r2SCAN on HSE06 geometries run on alpha-quartz silicon(IV) oxide, vacancy–vacancy complex (V_O–V_Si), charge +1, spin 1/2, about C1 symmetry, nucleus: O with 1 O at 1.32 Å and 1 Si at 1.89 Å, 1.32 Å from the atom with the most spin (remark: this charge is never the stable one) finished: CQ(¹⁷O) = -14.8 MHz, local spin population from Voronoi analysis = 0.409 electrons
DD-PBE0 on HSE06 geometries run on monoclinic hafnium(IV) oxide, tin–vacancy complex (Sn_Hf–V_O), charge +1, spin 1/2, on the O site with 3 Hf at a mean 2.08 Å, about C1 symmetry, nucleus: O with 3 Hf at 2.06 to 2.09 Å, 3.54 Å from the atom with the most spin (remark: this charge is never the stable one; the sign means little, as η is near 1) finished: CQ(¹⁷O) = 0.86 MHz